B2GP-PLYP-D3(BJ)//ωB97X-D3(BJ) gives gas-phase dissociative attachment (e + MoH(CO)4 → CO + MoH(CO)3⁻) (remark: not checked against measurements) a thermochemical threshold energy at 0 K of -1.59 eV.

DFT (r2SCAN) gives F on O's site next to interstitial H in cubic Y2O3 (space group Ia-3) (in its lowest form at each charge) (remark: not checked against measurements) a lowest principal value of the elastic dipole (positive if it expands the crystal) (charge 0) of 2.6 eV, a middle principal value of the elastic dipole (positive if it expands the crystal) (charge 0) of 3.4 eV and a highest principal value of the elastic dipole (positive if it expands the crystal) (charge 0) of 4.6 eV.

r2SCAN+rVV10 predicts that BH3 adsorbed on the clean Rh(111) surface (coverage 1.01 per nm², intact) has a deformation energy of the surface of 0.17 eV, a deformation energy of the adsorbate of 1.29 eV, an interaction energy of the deformed adsorbate and surface of -4.44 eV, a nonlocal dispersion term of the adsorption energy of -0.22 eV, a zero-point energy change on adsorption of 0.00 eV and a highest harmonic wavenumber of the adsorbate of 1836 cm-1.

hybrid DFT (HSE06) predicts that O-vacancy defect near the interface of an amorphous HfO2 film on amorphous Al2O3 (4.2 Å into the amorphous Al2O3 from interface 2, at a site bonded to 3 Al) (remark: one site in one model; shallow levels aren't counted; a nearby site is lower; a lower state of another sort isn't counted; a lower structure may be missing) has a stable charge with the Fermi level at the VBM of amorphous HfO2 of 2 e and a stable charge with the Fermi level at the CBM of amorphous HfO2 of 0.00 e.

PBEsol (partly with r2SCAN force constants) + T-matrix predicts that Ru incorporated on the Si sublattice in zinc-blende Ge0.5Si0.5 (space group F-43m) (ordered model, neutral) (remark: not checked against measurements; from a small supercell, whose images affect the defect strongly; the real, disordered material conducts heat much less well) has a resonant phonon-scattering frequency of 2.0 THz.

DD-RSH-CAM predicts that Si incorporated on the S sublattice in 2H-MoS2 (space group P63/mmc) has a highest stable charge of 0.00 e and a lowest stable charge of -2 e.

DFT (r2SCAN) gives Σ11 (113)[1-10] symmetric tilt grain boundary of CaF2-structured CoSi2 with substitutional Ta on Co sites (1.07 solute atoms per nm²) a shortest Ta-Si distance of 2.53 Å, a shortest Ta-Co distance of 2.70 Å and an expansion normal to the boundary, relative to the clean one of 0.10 Å.

dielectric-dependent range-separated hybrid r2SCAN gives a same-side S divacancy in free-standing single-layer 1T-PtS2 (remark: a charge is only barely stable) a most stable charge with Fermi level in mid gap of 0.00 e, a highest stable charge of 2 e and a lowest stable charge of -1 e.

r2SCAN-D4/SMD//B3LYP-D4 gives Si–Cl bond cleavage in SiCl(OH)2-Cl by HF in aqueous solution (3 further explicit waters, etchant at 1 mol/L, associative path) (remark: this method missed its lab check) a Gibbs energy barrier at 25 °C (largest rise from the reactants or any minimum reached first) of 41.2 kJ/mol and a log10 of the Eyring rate per bond in s⁻¹ (25 °C, 1 mol/L of etchant) of 5.6.

CCSD(T)//ωB97X-D3(BJ) gives the gas-phase ion-pair formation e⁻ + MoMeF4 → MoMeF3⁺ + F⁻ + e⁻ (remark: not checked against measurements) a thermochemical threshold energy at 0 K of 9.58 eV.

r2SCAN+rVV10 gives Sn at the CSL interface of Cu(111) with two graphene layers (one solute atom per 0.66 nm², matched at 12:13 surface cells, rotated by 16.1°, graphene strained by -1.5% and -1.5%) (remark: not checked against measurements; an idealized interface, with no sites tried inside the graphene) a free-surface segregation energy from a substitutional site in bulk Cu (negative if bound) (solute on the Cu fracture surface) of -1.53 eV.

rev-vdW-DF2 gives the reaction Mo(N(CH3)2)4(g) + 3 CH3CH2OH(g) → Mo(s) + HN(CH3)2(g) + 3 CH3CHO(g) + 3/2 C2H2(g) + 3 HCN(g) + 17/2 H2(g) (remark: this method missed its lab check, putting depositions too far uphill) an electronic reaction energy of 11.72 eV, a reaction free energy with each gas at 1 bar (200 °C) of 0.80 eV, a reaction free energy with each gas at 1 bar (300 °C) of -1.00 eV and a reaction free energy with each gas at 1 bar (400 °C) of -2.82 eV.

DFT (r2SCAN) gives a Ti interstitial in FeSi-type RuSi (remark: the guest may have taken a host atom's site) a distance from the Ti atom to its nearest neighbour, Si (charge +2) of 2.42 Å.

hybrid DFT (HSE06) predicts that B incorporated on the Si sublattice paired with B incorporated on the Si sublattice in beta-Si3N4 (charge -1, spin 1/2, about Cs symmetry, nucleus: Si with 4 N at 1.73 to 1.76 Å, 3.28 Å from the atom with the most spin, mean of 4 alike) (remark: the isotropic part lacks core polarization) has an isotropic ²⁹Si hyperfine coupling a of 2.73 MHz and an axial ²⁹Si hyperfine coupling b (A∥ = a + 2b) of -0.55 MHz.

DFT (r2SCAN) gives an O atom (bonded to 1 In, 1 Ga and 1 Zn at 1.80 to 2.05 Å) in non-crystalline InGaZnO4 formed by cooling at 270 kelvin per picosecond (defect-free, quenched sample 8) (remark: such values missed their lab check; a learned potential made the glass) a quadrupole coupling C_Q of ¹⁷O of 4.33 MHz and a field-gradient asymmetry η of 0.84.

binary-encounter-Bethe (BEB) theory on Hartree-Fock orbitals with an ωB97M-V threshold gives gaseous Sn(vinyl)3 (name: trivinyltin) (remark: not checked against measurements) an electron-impact ionization rate coefficient (Maxwellian electrons, kT = 2 eV) of 1e-15 m³/s, an electron-impact ionization rate coefficient (Maxwellian electrons, kT = 3 eV) of 6.1e-15 m³/s, an electron-impact ionization rate coefficient (Maxwellian electrons, kT = 5 eV) of 3.2e-14 m³/s and an electron-impact ionization rate coefficient (Maxwellian electrons, kT = 10 eV) of 1.5e-13 m³/s.

DFT (r2SCAN) gives the fcc Rh(111) / 6 atomic planes of Ta-terminated anti-CdI2-type Ta2N(0001) / fcc Rh(111) junction (listed from the bottom up, matched at 4:3:4 surface cells, strained by up to 0.6%, each crystal's close-packed rows turned from the last one's by 30° then 30°, the two leads aligned) (remark: an idealized interface) a net Bader charge per area of the lower Rh of -6.6 e/nm², a net Bader charge per area of the Ta2N of 13.3 e/nm² and a net Bader charge per area of the upper Rh of -6.7 e/nm².

rev-vdW-DF2 predicts that an ordered monolayer of the carboxylic acid C12H22O2 (R-COOH → RCOO* + H*, R = undec-10-enyl, H* on a surface anion) on clean alpha-Al2O3 (0001) (3.41 molecules per nm², 2 per cell) (remark: this kind of calculation missed its lab check; such tilts were far too large) has a mean tilt of the tails from the surface normal of 53.5 degrees.

DFT (r2SCAN) predicts that cubic zinc-blende GaN with 16.7% of the cations substituted by Zn and 8.33% by Nb (stress-free, one quasi-random Ga36Zn8Nb4N48 cell) (remark: not checked against measurements) has an energy relative to the wurtzite phase of 61.0 meV per formula unit.

ωB97M-V//r2SCAN+rVV10 gives Hf(OMe)4 adsorbed on amorphous SiO2 with 4.1 Si-CH3 per nm² (coverage 0.69 per nm², intact) (remark: not checked against measurements; one small patch, and a learned potential made the glass; counts from the monomer, though the vapour can be largely dimers) an adsorption energy (negative if bound) of -1.12 eV.

LAK gives In4Pd2Y5 (space group Pbam) (r2SCAN structure, axes c < a < b) a mean Fermi velocity of 3.99 ×10⁵ m/s.

LAK on r2SCAN geometries predicts that an O atom (bonded to 2 Ga and 1 Zn; 2.95 Å from the defect) at an O vacancy holding one H (charge +1; as H on metal; the missing O was bonded to 2 Ga and 2 Zn; nearest metals Zn at 1.6 Å, Zn at 1.9 Å, Ga at 3.1 Å, Zn at 3.1 Å and Ga at 3.2 Å) in amorphous Ga-Zn oxide (Ga:Zn = 1:1) (remark: such values missed their lab check; a learned potential made the glass; includes a lasting rearrangement of the glass) has a quadrupole coupling C_Q of ¹⁷O of 5.62 MHz.

CCSD(T)//ωB97X-D3(BJ) gives the dissociation of gaseous SiH(OH)3 into SiH(OH)2 and OH (remark: not checked against measurements) a bond dissociation energy at 0 K of 5.84 eV.

r2SCAN+rVV10 predicts that the reaction C6H6N* + H2O → aniline + OH* at a full inhibitor layer of aniline (bound by aniline + OH* → C6H6N* + H2O; 3.9 per nm²) on amorphous Ta2O5 with 4.7 OH per nm² (1.27 nm² cell) (remark: one patch of a glass that a learned potential made; the slab has a lower form) has a H-N distance at the transition state (a bond that the reaction forms) of 1.39 Å, a O-Ta distance at the transition state (a bond that the reaction forms) of 2.10 Å, a O-H distance at the transition state (a bond that the reaction breaks) of 1.14 Å, a N-Ta distance at the transition state (a bond that the reaction breaks) of 2.21 Å, a C-Ta distance at the transition state (a bond that the reaction breaks) of 3.33 Å and a lower bound on the transition state's imaginary frequency of 1081 cm-1.